DFT results

PET-MAD-S 1.6 (machine-learned potential) predicts that Ge2 N1 Sc2 Ti2(100) surface in I4/mmm (6.0 Å film) has a γ_surf of 1.8 J/m2.